First-principles data

Formula & Space group & System & Method & Remark & Result \\
\hline
Mg3Ga13 & Amm2 & neutral Mg vacancy (next to 10 Ga and 2 Mg), 32-atom cell, Mg-rich & r2SCAN+rVV10 & - & formation energy E$_{f}$ 0.49 eV \\
MnFe$_{4}$Al$_{3}$ intermetallic & P4/mmm, tetragonal & (110) facet, film thickness 4.0 Å & DFT-PBEsol & - & mean NN distance 2.445 Å; z$_{max}$ − z$_{min}$ of the slab's atomic positions 3.259 Å; closest atom–atom distance 2.330 Å \\
lanthanum palladium manganese germanide LaPdMnGe$_{2}$ & I$\bar{4}$m2, tetragonal & (100) facet, film thickness 6.4 Å & DFT-r2SCAN & - & D(E) averaged from about 0.2 eV below to about 0.2 eV above E$_{F}$ 0.468 states/eV per atom; spin polarization near the Fermi level 26.22 %; maximum local spin moment 3.895 μB \\
iridium nickel silicide IrNiSi & F$\bar{4}$3m, cubic & point defect $\mathrm{Ga_{Si}}$, substituted fraction x = 1/8 & DFT-r2SCAN & - & D(E) averaged from about 0.4 eV below to about 0.4 eV above E$_{F}$ 0.440 states/eV per atom \\
Mg$_{4}$Zr$_{4}$Pd$_{3}$AuIn$_{4}$ & P$\bar{4}$3m, cubic & - & DFT-r2SCAN & - & reflectivity R(λ = 589 nm) 44.12 %; index of refraction at 589 nm 2.571; extinction coefficient k at 589 nm 2.377; index of refraction at 193 nm 1.427; extinction coefficient k at 193 nm 2.335 \\
Hf2Sn & - & (001) film, about 14 Å thick, with Zr for the outermost Hf & DFT-PBEsol & - & D(E) averaged from about 0.2 eV below to about 0.2 eV above E$_{F}$ 1.473 states/eV per atom \\
Mg3TiTa3N8 & R-3m & neutral Ta vacancy, 30-atom cell & DFT-HSE06 & - & D(E) averaged from about 0.4 eV below to about 0.4 eV above E$_{F}$ 0.109 states/eV per atom \\
Cu$_{2}$ZnSiSe$_{2}$Te$_{2}$ & C2, monoclinic & point defect $\mathrm{In_{Zn}}$, x_In = 16.7% & DFT-r2SCAN & doubtful: the k-mesh, or the interpolation on it, may be too coarse & average distance from the impurity site to the 4 nearest atoms 2.791 Å \\
α-PbO2-type SnO2 & Pbcn & Mn substituting for Sn, 12.5% Mn & MVS & - & cell spin magnetic moment 2.999 μB; maximum local spin moment 2.998 μB \\
Ti$_{3}$Ru intermetallic & Cmcm, orthorhombic & - & DFT-r2SCAN & - & D(E) averaged from about 0.4 eV below to about 0.4 eV above E$_{F}$ 0.937 states/eV per atom \\
RhAl$_{3}$ intermetallic & P6$_{3}$/mmc, hexagonal & (0001) facet, film thickness 3.9 Å & PET-MAD-S 1.6 (machine-learned potential) & - & γ$_{surf}$ 1.85 J m⁻² \\
tin zinc selenide SnZnSe$_{2}$ & P6$_{3}$mc, hexagonal & point defect $\mathrm{Vac_{Sn}}^{×}$, supercell size: 32 atoms, reference: pure elements & HSE06+D3(BJ) & doubtful: it includes the strain energy of another functional's geometry & formation energy E$_{f}$ 2.37 eV \\
LaPbO$_{2}$Cl (010) & P2$_{1}$/m, monoclinic & film thickness 8.2 Å & DFT-HSE06 & - & CBM depth below vacuum 1.59 eV \\
LaAg$_{3}$Al intermetallic & I4mm, tetragonal & - & DFT-HSE06 & - & calculated E$_{g}$ 0.00 eV \\
hafnium platinum sulfide Hf$_{3}$PtS$_{8}$ & C2/m, monoclinic & point defect $\mathrm{Bi_{S}}$ (site 3 of 4), substituted fraction x = 1/24 & r2SCAN+D3(BJ) & - & unit-cell parameter a 13.61 Å; b lattice parameter 3.598 Å; c-axis length 12.28 Å; average distance from the impurity site to the 3 nearest atoms 2.988 Å; relative change in volume per atom 3.047 % \\
Zr$_{3}$PtCu$_{2}$Al$_{3}$ intermetallic & P31m, trigonal & point defect $\mathrm{Vac_{Zr}}^{×}$, 27-atom supercell & rev-vdW-DF2 & - & D(E) averaged from about 0.4 eV below to about 0.4 eV above E$_{F}$ 0.654 states/eV per atom \\
Hf2AsP & P63/mmc & (11-20) surface, 3.7 Å film & DFT-r2SCAN & doubtful: it includes the strain energy of another functional's geometry & γ$_{surf}$ 1.32 J m⁻² \\
scandium nitride Sc$_{5}$N$_{4}$ & R$\bar{3}$m, rhombohedral & point defect $\mathrm{P_{N}}$ (site 1 of 2), x_P = 25% & DFT-r2SCAN & - & D(E) averaged from about 0.4 eV below to about 0.4 eV above E$_{F}$ 0.335 states/eV per atom \\
Mn2CoZn & P4mm & (110) surface, 8.0 Å film & DFT-HSE06 & - & total magnetic moment per atom 2.30 μ_B/atom \\
K2S2O5 & P21/m & neutral S vacancy (next to 2 O), 36-atom cell & DFT-HSE06 & - & calculated widest gap in the density of states around E$_{F}$ 4.556 eV; calculated HOMO-LUMO gap 4.556 eV \\
lanthanum tungsten carbide LaW$_{8}$C$_{9}$ & R3m, rhombohedral & widely separated impurity pair & DFT-r2SCAN & - & D(E) averaged from about 0.4 eV below to about 0.4 eV above E$_{F}$ 0.344 states/eV per atom \\
Nb$_{2}$CoNi$_{3}$ intermetallic & P6$_{3}$/mmc, hexagonal & point defect $\mathrm{Ru_{Co}}$, substituted fraction x = 1/6 & PET-OMat-S (machine-learned potential) & - & substitutional energy -0.09 eV \\
Ca3Hf2TaN6 & C2/m & (100) surface, 6.9 Å film & DFT-r2SCAN & - & γ$_{surf}$ 1.21 J m⁻² \\
MnFe$_{2}$Al intermetallic & I4/mmm, tetragonal & - & EV93 & - & maximum local spin moment 2.274 μB \\